Calculated properties

[one-shot HSE06 on r2SCAN+rVV10 orbitals and geometries] freestanding HfO2 membrane with (110) faces and 8 cation layers, derived from the polar oIII polymorph (Pca2_1), polar axis [001], NH occupying surface O sites at a coverage of 3 per 36 Å² on each face (remark: this method missed its lab check; sensitive to the arrangement of H; the k-mesh can miss a band edge): IP (bulk VBM, average of both sides) = 6.91 eV
[scalar-relativistic r2SCAN] isolated system of one neutral neon atom and one neutral krypton atom, putative electronic ground state: highest occupied one-electron energy level at an internuclear separation of 2.8 Å = -9.51 eV, highest occupied one-electron energy level at an internuclear separation of 3 Å = -9.58 eV
[r2SCAN-D4/SMD//B3LYP-D4] the aqueous cleavage of the Si-N bond of Si(OPO(OH)2)(OH)2-NHSiH3 (a cluster model of nitride in phosphoric acid) by acid hydrolysis with H3O⁺, 3 further explicit waters, etchant at 1 mol/L, associative path (remark: this method missed its lab check; the change with temperature is unreliable; ωB97M-V's Si-N barriers are far below those from measured etch rates): log10(k_Eyring/s⁻¹) per bond at 80 °C with 1 mol/L etchant = 8.3, log10(k_Eyring/s⁻¹) per bond at 160 °C with 1 mol/L etchant = 7.1
[PBE0-D3(BJ)] gaseous Ga(vinyl)3: permanent dipole moment = 0.00 D, highest occupied molecular orbital (HOMO) energy = -7.68 eV, computed HOMO-LUMO separation = 6.05 eV, E_ZPVE = 330.1 kJ mol⁻¹, S⦵(298 K) = 404 J/(mol K), harmonic wavenumber of the most intense infrared absorption = 596 cm^-1
[hybrid DFT (HSE06)] polar o-ZrO2 co-doped on the cation sublattice with Sc (9.38%) and V (9.38%), σ = 0, single SQS configuration, Zr26Sc3V3O64 (remark: linear only in small fields): tr(ε^S)/3 (static, relative) = 30.8, static dielectric constant along the long a axis at fixed strain = 25.5, κ along b (static, fixed strain) = 33.0, ε33^S (static, polar axis c) = 34.1
[detailed balance with unit sticking on optB88-vdW//rev-vdW-DF2] CH3C(CH3)O* on Al-terminated Al3Ti(110) (remark: the same calculation in rev-vdW-DF2 missed its lab check on binding energies): log10(kd/s⁻¹) for desorption at 200 °C = 4.9, log10(kd/s⁻¹) for desorption at 300 °C = 7.3, log10(kd/s⁻¹) for desorption at 400 °C = 8.9
[PBEsol on HSE06 geometries] baddeleyite (zirconia), nitrogen-vacancy pair (NO–VO), charge 0, spin 1/2, on the O site with 4 Zr at a mean 2.21 Å and the O site with 3 Zr at a mean 2.09 Å, about C1 symmetry, nucleus: O with 4 Zr at 2.17 to 2.29 Å, 6.12 Å from the atom with the most spin: ¹⁷O isotropic hyperfine coupling constant = -10.3 MHz, ¹⁷O anisotropic hfi parameter (A∥ − a)/2 = -1.10 MHz, quadrupolar coupling constant χ of oxygen-17 = -0.86 MHz, atomic spin population (Voronoi partitioning) = 0.009 electrons
[RPBE ΔSCF on r2SCAN+rVV10 geometries] Mo(110), with half a layer of O in threefold hollows (2×1), O atom (bonded to C; O-C 1.13 Å) of intact adsorbed Mo(CO)6, coverage 0.89 per nm² (remark: its lab check passed, but had no case like this; at best metastable, as a reacted form is lower): EB(O 1s) (EF = 0, calibrated to one experimental line) = 533.00 eV
[hybrid DFT (HSE06)] ZnInGaO4 (space group No. 160), Er-on-In substitution, ordered host, defect in charge state 0 (remark: its small supercell probably lowers the symmetry): on-site spring constant k_min of erbium in the most compliant direction = 8.8 eV/Å², Er self-force constant in the principal direction of intermediate stiffness = 18.1 eV/Å², on-site spring constant k_max of erbium in the direction of greatest stiffness = 18.2 eV/Å²
[ωB97X-D3(BJ)] gas-phase reaction of PtCl2(CO) with H2O giving the oxidative-addition product PtH(OH)Cl2(CO): Hirshfeld charge on Pt in the product = 0.54 e
[LAK + Landauer transport] tungsten replacing aluminum at a Σ5 (310)[001] symmetrical tilt boundary in CsCl-structured NiAl, solute coverage of 1.29 nm⁻² (remark: the same calculation in r2SCAN missed its lab check on pure metals' clean boundaries; may not be converged): increase in resistance-area product over the clean boundary = 0.365 fΩ m², AR = 0.960 fΩ m², average probability of electron reflection = 48.9 %, area-normalized Landauer conductance = 0.5098 ×10¹⁵ S/m²
[hybrid DFT (HSE06)] gadolinium-doped wurtzite Ga0.75Sc0.25N (2.08% of cation sites), σ = 0, single SQS configuration, Ga35Sc12GdN48 (remark: not checked against measurements): static dielectric tensor component ε11 = ε22 at constant strain (3 ∥ c) = 10.21, static dielectric constant along c at fixed strain = 12.41